First-principles data

Within HSE06, a regular Si-Si bond with added OH near the interface of SiO2 on Si(001) (model 2) (1.9 Å into the Si from interface 1) (remark: one site in one model; a lower structure may be missing; not checked against measurements) is found to have an E_bind (>0 = bound) relative to free OH•, charge +1 before and after of 5.67 eV, an energy released on binding a free OH radical, EF at the VBM of Si of 4.33 eV, an Eb relative to an isolated OH radical (positive if bound), EF at midgap of Si of 3.77 eV and an energy to remove the bound OH as a free radical, with EF at the CBM of Si of 3.21 eV. The reaction PH2C(CH3)3(g) → PHC(CH3)3* + H* (dissociative adsorption) at the two atoms of one dimer (bare As and bare As) on clean GaAs(001) with the β2(2×4) reconstruction (for a top dimer in a 2.55 nm² periodic cell) was studied in ωB97M-V//r²SCAN+rVV10 (remark: r2SCAN+rVV10 missed its lab check on barriers; the adsorbed state is at another site), where its activation barrier from the adsorbed state equals 2.05 eV. Within rev-vdW-DF2, the band of the bend of OH bonded to Si (one mode per cell) at the reacting site after the step O-H* + MoO2Cl2 → O-MoO2Cl* + HCl on Si(100)-(2×1):H,OH (one of each per dimer, OH at the same end of every dimer in a row) (computational cell 1.2 nm² in area) (remark: not checked against measurements; the product may have lower forms) is found to have an out-of-plane IR intensity per cell of 4.5 km/mol. the elementary step SiCl4* → SiCl3* + Cl* on the Si termination of tetragonal MoSi2(112) at 5.6 nm⁻² I precoverage (slab area 1.24 × 10⁻¹⁴ cm² per cell) was studied in RPBE//rev-vdW-DF2 (remark: the barrier may be too high, as the path starts above the reactants' lowest state; the surface itself rearranges; the layer rearranges into a higher form than its reference, and a lower one may exist; the search may have missed a lower arrangement of the layer), where its transition-state level on the energy profile, with the gas-phase reactant as zero equals 3.91 eV.